Simulation summary

Task: estimate the r²SCAN+SOC result for Ti substituting for Hf in HfNi2Si2 (P4/nmm) (1 in 8).
Answer: substitution energy E_sub 0.64 eV

Task: estimate the DFT (r2SCAN) result for Tl3AsSe2S (Cm).
Answer: m_e* 0.37 mₑ

Task: estimate the DFT (LDA) result for LiNaH6Si4O12 (Cc) (remark: doubtful: it includes the strain energy of another functional's geometry).
Answer: formation energy referenced to the Fdd2 phases of NaH3Si2O6 and LiH3Si2O6 0.168 meV per atom

Q: What does N12 give for an yttrium atom occupying a lanthanum lattice site (site 3 of 5) in ordered La3In0.75Al0.25 (P4/mmm) (1/24 substitution)?
A: The DOS near E_F (about ±0.4 eV) is 1.465 states/eV per atom.

Task: estimate the DFT (r2SCAN) result for the (110) surface of Au8Sb (I4/mmm) (12.6 Å film).
Answer: surface energy σ 1.08 J m-2

Q: What does DFT-PBEsol give for Ti2ZnSn (P4/mmm)?
A: The DOS near E_F (about ±0.4 eV) is 0.796 states/eV per atom.

Q: What does HISS give for BaCaS2 (P63/mmc)?
A: The calculated E_g (direct) is 4.088 eV.

Task: estimate the hybrid DFT (HSE06) result for a neutral copper vacancy (site 3 of 10) in Cu19Ag (P-1) (calculated in a cell of 40 atoms).
Answer: DOS near E_F (about ±0.4 eV) 0.224 states/eV per atom